Zn5GaSn intermetallic (space group P4/mmm) by r2SCAN meta-GGA => formation energy 0.17 eV/atom
ScTi2InC (space group P4/mmm) by rev-vdW-DF2 => formation energy -0.62 eV/atom
AlIr2Sn2 intermetallic (space group P-3m1) by DFT (PBEsol) => formation energy -0.40 eV/atom
RhPdZnAl intermetallic (space group P4mm) by MS2 (remark: doubtful: it includes the strain energy of another functional's geometry) => formation energy -0.79 eV/atom
RaCu2Cl6 (radium copper chloride) (space group Immm) by DFT (PBEsol) => formation energy -1.16 eV/atom
La2Te2S (space group R-3m) by RPA@r2SCAN => formation energy -1.77 eV/atom
Ca2CuAl7 intermetallic (space group P4mm) by PET-OMAD-S (machine-learned potential) => formation energy -0.24 eV/atom
GaAl2BSb4 (space group Pmm2) by BEEF-vdW => formation energy 0.07 eV/atom
W3SnSe4Te4 (space group Pmm2) by rev-vdW-DF2 (remark: doubtful: it includes the strain energy of another functional's geometry) => formation energy -0.04 eV/atom
Ca2ZnNSb (space group P4/mmm) by vdW-DF3-opt2 => formation energy -0.86 eV/atom
MgTiCu4 intermetallic (space group F-43m) by DFT-LDA (remark: doubtful: it includes the strain energy of another functional's geometry) => formation energy -0.07 eV/atom
CsRbV2N4 (cesium rubidium vanadium nitride) (space group F-43m) by LAK (remark: doubtful: it includes the strain energy of another functional's geometry) => formation energy -1.00 eV/atom